TaCoGe2 (space group P4/nmm)
functional: r2SCAN
bulk elastic modulus: 180 GPa

CuFe2CoNi (space group P4mm)
functional: PET-OMat-S (machine-learned potential)
bulk elastic modulus: 148 GPa

MgInF5 (space group Immm)
functional: PBEsol
bulk elastic modulus: 80 GPa

PdCo2PtSn2 (space group P3m1)
functional: r2SCAN
bulk elastic modulus: 122 GPa

Hf5SnN8 (space group F-43m)
functional: PET-OMAD-S (machine-learned potential)
bulk elastic modulus: 215 GPa

Co4SiGe (space group Pmc21), on the lattice of Ru4SiGe
functional: PBEsol
bulk elastic modulus: 61 GPa

PdGe2 (space group Cmce), on the lattice of CoGe2
functional: PBEsol
bulk elastic modulus: 290 GPa

α-Ta2C (space group P-3m1)
functional: AM05
bulk elastic modulus: 279 GPa

Hf6RuTeSe (space group P-6)
functional: PET-OMat-S (machine-learned potential)
bulk elastic modulus: 116 GPa

HfZrTi2As2 (space group Cmcm)
functional: PBEsol
bulk elastic modulus: 152 GPa

PtZn2Si (space group P63/mmc)
functional: PET-OMat-S (machine-learned potential)
bulk elastic modulus: 128 GPa

NaPuCO5 (space group P63/mmc)
functional: PBEsol
bulk elastic modulus: 44 GPa